| Crystal | Case | Functional | Remark | Free-surface segregation energy from a substitutional site in bulk Al₃Sc (negative if bound), solute on the Al₃Sc fracture surface [eV] |
|---|---|---|---|---|
| Si-for-Sc substitution at the CSL interface of Al₃Sc(111) and WC-type TaN(0001) (N-terminated) | solute coverage 1 atom per 0.87 nm², 1:4 coincidence cell, 0° rotation, TaN strained -1.6% and -1.6% | DFT (r2SCAN) | not checked against measurements; an idealized interface, with no sites tried inside the TaN; the conductor would break within itself first; the fracture surfaces are metastable | -0.99 |